Computed values

* MgCuAs (P4/nmm): r2SCAN with the gap of HSE06, with independent particles thin-film extinction coefficient (k) at λ = 193 nm 2.66, film RI at 193 nm 1.59
* Dy2CO (I41/amd): r2SCAN, with independent particles thin-film extinction coefficient (k) at λ = 193 nm 1.08, film RI at 193 nm 2.06
* Ca11Cu4In9 (Cmmm, no. 65): r2SCAN, with independent particles thin-film extinction coefficient (k) at λ = 193 nm 1.57, film RI at 193 nm 0.84
* Y2Sc3Rh2 (C2/c, no. 15): r2SCAN, with independent particles thin-film extinction coefficient (k) at λ = 193 nm 1.81, film RI at 193 nm 1.13, film thickness required to reach an optical density of 3 at 193 nm 62 nm
* Ca3Mg4Sn4 (Immm, no. 71): r2SCAN+rVV10, with independent particles thin-film extinction coefficient (k) at λ = 193 nm 1.96, film RI at 193 nm 0.73
* Bi5Se8 (F-43m, no. 216): r2SCAN+rVV10, with independent particles thin-film extinction coefficient (k) at λ = 193 nm 1.79, film RI at 193 nm 0.89
* olivine-type Mg2SiSe4: r2SCAN with the gap of HSE06, with independent particles thin-film extinction coefficient (k) at λ = 193 nm 1.64, film RI at 193 nm 2.58
* Y2Au2Sn (P4_2/mnm, no. 136): r2SCAN, with independent particles thin-film extinction coefficient (k) at λ = 193 nm 1.71, film RI at 193 nm 1.49, film thickness required to reach an optical density of 3 at 193 nm 64 nm
* Fe19Si12O48 (P-1, no. 2): r2SCAN+U with the gap of HSE06, with independent particles thin-film extinction coefficient (k) at λ = 193 nm 0.50, film RI at 193 nm 1.88
* CaV4O9 (P4/n, no. 85): r2SCAN+U with the gap of HSE06, with independent particles thin-film extinction coefficient (k) at λ = 193 nm 0.19, film RI at 193 nm 2.75
* In2Sn3Sb2 (Pnnm, no. 58): r2SCAN+rVV10, with independent particles thin-film extinction coefficient (k) at λ = 193 nm 1.96, film RI at 193 nm 0.49, film thickness required to reach an optical density of 3 at 193 nm 60 nm
* Ca7Ge3P2 (Cmmm, no. 65): r2SCAN, with independent particles thin-film extinction coefficient (k) at λ = 193 nm 1.39, film RI at 193 nm 1.02
* MgAu2Ga2 (P6_3/mmc, no. 194): r2SCAN, with independent particles thin-film extinction coefficient (k) at λ = 193 nm 1.57, film RI at 193 nm 0.85, film thickness required to reach an optical density of 3 at 193 nm 73 nm
* HgBiSb (Cm, no. 8): r2SCAN, with independent particles thin-film extinction coefficient (k) at λ = 193 nm 1.54, film RI at 193 nm 0.87
* ZnSnBi2 (I-42d, no. 122): r2SCAN+rVV10, with independent particles thin-film extinction coefficient (k) at λ = 193 nm 1.98, film RI at 193 nm 0.82, film thickness required to reach an optical density of 3 at 193 nm 58 nm
* Ti6MoCo5 (Immm, no. 71): r2SCAN, with independent particles thin-film extinction coefficient (k) at λ = 193 nm 2.34, film RI at 193 nm 0.89, film thickness required to reach an optical density of 3 at 193 nm 48 nm